DFT results

According to r2SCAN with spin–orbit coupling, electrons in In4SeS3 [Pmn21] (remark: The undoped crystal's own electrons and holes change the coefficient by 10 μV/K or more up to 10¹⁸ per cm³ at 900 K, and the second set's often at heavier doping and lower temperature too. Those values hang on the gap, and on giving electrons and holes the same relaxation time. r2SCAN usually makes a gap too narrow. HSE06 gives these bands a gap of 1.48 eV) has a maximum PF/τ at 300 K of 3.3 ×10¹⁰ W/(m K² s), a maximum PF/τ at 600 K of 9.4 ×10¹⁰ W/(m K² s) and a maximum PF/τ at 900 K of 19 ×10¹⁰ W/(m K² s).
At the r2SCAN with spin–orbit coupling level, holes in In2Si2O7 [C2/m] (remark: The holes are so heavy that they may hop rather than move in bands, which the calculation assumes) shows a maximum PF/τ at 300 K of 25 ×10¹⁰ W/(m K² s), a maximum PF/τ at 600 K of 31 ×10¹⁰ W/(m K² s) and a maximum PF/τ at 900 K of 32 ×10¹⁰ W/(m K² s).
At the HSE06 with spin–orbit coupling level, valence-band holes in triclinic RbSbS2 [P-1, no. 2] shows a maximum PF/τ at 300 K of 7.6 ×10¹⁰ W/(m K² s), a maximum PF/τ at 600 K of 10 ×10¹⁰ W/(m K² s) and a maximum PF/τ at 900 K of 13 ×10¹⁰ W/(m K² s).
At the HSE06 with spin–orbit coupling level, electrons in NaPdPS4 [I4/mcm] shows a maximum PF/τ at 300 K of 15 ×10¹⁰ W/(m K² s), a maximum PF/τ at 600 K of 36 ×10¹⁰ W/(m K² s) and a maximum PF/τ at 900 K of 54 ×10¹⁰ W/(m K² s).